* MgZn3S2Te2 [Pm]: r2SCAN heat of formation -0.82 eV per atom
* orthorhombic BaCuPd2O4 [Ama2]: r2SCAN heat of formation -1.18 eV per atom
* hexagonal Ba3SrCa2O6 [P-62m]: optB88-vdW (remark: doubtful: it includes the strain energy of another functional's geometry) heat of formation -3.02 eV per atom
* trigonal LaH2I [P-3m1]: r2SCAN+D3(BJ) heat of formation -1.22 eV per atom
* trigonal HfSeTe [P-3m1], 2D slab, 1L: rev-vdW-DF2 heat of formation -1.00 eV per atom
* triclinic BeAg2SnTeS3 [P1]: PET-OMat-S (machine-learned potential) heat of formation -0.37 eV per atom
* trigonal Zr10ZnCdPb6 [P-31m]: r2SCAN heat of formation -0.40 eV per atom
* tetragonal ZrMoN [P4/nmm]: PBEsol heat of formation -1.26 eV per atom